HSE06 on r²SCAN geometries run on amorphous InGaZnO4 (cooled at 3 K/ps), In atom (neighbours O at 2.07, 2.10, 2.18, 2.20 and 2.21 Å; nearest metal Zn at 2.98 Å; 4.49 Å from the defect) at an O vacancy (charge +1; the missing O was bonded to 1 In, 1 Ga and 2 Zn; nearest metals Ga at 1.8 Å, Zn at 1.9 Å, In at 2.5 Å, Zn at 2.8 Å and Ga at 3.6 Å) (remark: not checked against measurements; a learned potential made the glass; it may ionize in a larger cell; this method's Ga and In couplings were 30 to 70% too small in two measured radicals; the isotropic part lacks core polarization; this form is never the stable one in HSE06) finished: isotropic part of the ¹¹⁵In hyperfine tensor = 151 MHz, ¹¹⁵In hyperfine interaction along the principal axis of weakest coupling = 147 MHz, ¹¹⁵In hyperfine interaction along the principal axis of second-strongest coupling = 147 MHz, principal value of A(¹¹⁵In) with the largest magnitude = 157 MHz